Simulation summary

Compound	System	Functional	Remark	E$_{TS}$ vs. neutral site + free H atom [eV]	Product-state energy relative to the neutral site and a H atom in vacuum [eV]
an O vacancy near the interface of SiO2 on Si0.75Ge0.25(001) strained to Si	5.7 Å into the amorphous SiO2 from interface 1, total charge 0, reaction: Si-Si + a free H atom → Si• + H-Si, or a bridge of H	RPBE	one path at one site in one model; not checked against measurements	0.15	-0.98